{"compound": "Ba₂RuO₂Se₂", "space_group": "C2/m", "system": "(201̄) slab, Ba-terminated, with O beneath, from the bulk band edges", "method": "HSE06", "ionization energy [eV]": 3.55}
{"compound": "BaAg2TiS4", "space_group": "I222", "system": "(001) surface, ending in Ag over 2 S, from the bulk band edges", "method": "r²SCAN", "ionization energy [eV]": 4.91}
{"compound": "mullite-type Al₈O₅(BO₄)(BO₃)₃", "system": "(101) slab, terminated by 2 O, with O, a half-occupied layer of Al₂O₂B₄, Al and 2 O beneath, from the bulk band edges", "method": "HSE06", "ionization energy [eV]": 8.93}
{"compound": "Cs2NaAl3F12", "space_group": "R-3m", "system": "(01-12) surface, ending in 2 F over F, from the bulk band edges", "method": "HSE06", "ionization energy [eV]": 10.35}
{"compound": "SnGeS₃", "space_group": "P2₁/c", "system": "(110) slab, Sn-terminated, with S beneath, from the bulk band edges", "method": "r2SCAN+rVV10", "ionization energy [eV]": 5.06}
{"compound": "Ba₇In₂Se₆F₈", "space_group": "C2/m", "system": "(100) slab, Se-terminated, with Se, BaIn, Ba, F, F and Se beneath, from the bulk band edges", "method": "HSE06", "ionization energy [eV]": 6.50}
{"compound": "ordered In₀.₇₅Al₀.₂₅Sb", "space_group": "I4̄2m", "system": "(001) slab, terminated by a half-occupied layer of In, with 2 Sb beneath, from the bulk band edges", "method": "r2SCAN+rVV10", "ionization energy [eV]": 4.57}
{"compound": "Pb3SnTe4", "space_group": "P4/mmm", "system": "(001) surface, ending in PbTe over PbTe and SnTe, from the bulk band edges", "method": "HSE06", "ionization energy [eV]": 4.32}
{"compound": "argutite (germanium oxide)", "system": "(210) slab, O-terminated, with O, Ge and O beneath, from the bulk band edges", "method": "r²SCAN", "ionization energy [eV]": 8.75}
{"compound": "α-manganese(II) molybdate", "space_group": "C2/m", "system": "(110) slab, O-terminated, with O and Mn₂O₄ beneath, from the bulk band edges", "method": "r2SCAN+U", "ionization energy [eV]": 5.84}
{"compound": "dithallium tritelluride (Tl₂Te₃)", "space_group": "C2/c", "system": "(100) slab, Te-terminated, with Tl beneath, from the bulk band edges", "method": "HSE06", "ionization energy [eV]": 5.03}
{"compound": "cadmium diphosphate (Cd₂P₂O₇)", "space_group": "P1̄", "system": "(011) slab, terminated by a half-occupied layer of O, with Cd beneath, from the bulk band edges", "method": "r²SCAN", "ionization energy [eV]": 7.73}
{"compound": "V(PO4)F", "space_group": "P-1", "system": "(011) surface, ending in O over F and PO, from the bulk band edges", "method": "HSE06", "ionization energy [eV]": 8.81}
{"compound": "K₂LiAlP₂", "space_group": "Ibam", "system": "(101) slab, KP-terminated, with LiAl beneath, from the bulk band edges", "method": "HSE06", "ionization energy [eV]": 3.82}
{"compound": "ZnIn₂SnP₄", "space_group": "I4̄2m", "system": "(110) slab, P-terminated, with 2 In beneath, from the bulk band edges", "method": "HSE06", "ionization energy [eV]": 5.50}
{"compound": "LaSi₂P₆", "space_group": "Cmc2₁", "system": "(110) slab, P-terminated, with 2 P beneath, from the bulk band edges", "method": "r²SCAN", "ionization energy [eV]": 5.15}
{"compound": "Ca₄MgS₅", "space_group": "Immm", "system": "(011) slab, terminated by a half-occupied layer of Mg, with S beneath, from the bulk band edges", "method": "HSE06", "ionization energy [eV]": 5.77}
{"compound": "Mn₃Fe₄V₆O₂₄", "space_group": "P1̄", "system": "(001) slab, terminated by a half-occupied layer of O, with Fe beneath, from the bulk band edges", "method": "HSE06", "ionization energy [eV]": 6.99}
{"compound": "Ca₂HfS₄", "space_group": "Cmmm", "system": "(201) slab, S-terminated, with Ca₂HfS₂ beneath, from the bulk band edges", "method": "r²SCAN", "ionization energy [eV]": 5.47}
{"compound": "Ca₄Ru₂O₉", "space_group": "P2₁/c", "system": "(101̄) slab, O-terminated, with Ca₃O beneath, from the bulk band edges", "method": "r²SCAN", "ionization energy [eV]": 4.27}
{"compound": "SrSnF₄", "space_group": "P4/nmm", "system": "(102) slab, F-terminated, with F and F beneath, from the bulk band edges", "method": "r2SCAN+rVV10", "ionization energy [eV]": 6.48}
{"compound": "AgCuIn2Te4", "space_group": "I-4", "system": "(110) surface, ending in Te over AgIn, from the bulk band edges", "method": "r2SCAN+rVV10", "ionization energy [eV]": 4.97}
{"compound": "C26H28CdN4O8", "space_group": "P-1", "system": "(010) surface, ending in H over half a plane of H, CH, C2ON, CH (out of CH2), H (out of CH2), C, C, C, C, H, half a plane of H, CN and H, from the bulk band edges", "method": "HSE06", "ionization energy [eV]": 5.00}
{"compound": "Sr₃InP₃", "space_group": "Pnma", "system": "(001) slab, Sr-terminated, with Sr and P beneath, from the bulk band edges", "method": "r2SCAN+rVV10", "ionization energy [eV]": 2.40}
{"compound": "ordered Ba₀.₅Sr₀.₅Fe₂O₄", "space_group": "P3̄1m", "system": "(0001) slab, terminated by a half-occupied layer of Sr, with 3 O beneath, from the bulk band edges", "method": "r2SCAN+U", "ionization energy [eV]": 3.61}
{"compound": "double perovskite Ba₂MnMoO₆", "system": "(100) slab, terminated by a half-occupied layer of Ba, with O beneath, from the bulk band edges", "method": "r2SCAN+U", "ionization energy [eV]": 2.81}
{"compound": "SrNb2O6", "space_group": "C2/m", "system": "(010) surface, ending in SrNb2O6 over SrNb2O6, from the bulk band edges", "method": "HSE06", "ionization energy [eV]": 7.76}
{"compound": "orthorhombic calcium metaplumbate", "system": "(100) slab, terminated by 2 O, with CaO beneath, from the bulk band edges", "method": "r²SCAN", "ionization energy [eV]": 6.79}
{"compound": "Zn2SnSiP4", "space_group": "I-4", "system": "(101) surface, ending in P over Zn, from the bulk band edges", "method": "HSE06", "ionization energy [eV]": 5.55}
{"compound": "Na3NbS4", "space_group": "Fdd2", "system": "(100) surface, ending in S over half a plane of S and S, from the bulk band edges", "method": "HSE06", "ionization energy [eV]": 6.93}
{"compound": "TiMnIrGe", "space_group": "F4̄3m", "system": "(111) slab, Mn-terminated, with Ge beneath, from the bulk band edges", "method": "r²SCAN", "ionization energy [eV]": 3.32}
{"compound": "Sr2PbO4-type manganese(II) orthogermanate", "system": "(101) slab, O-terminated, with O beneath, from the bulk band edges", "method": "HSE06", "ionization energy [eV]": 5.28}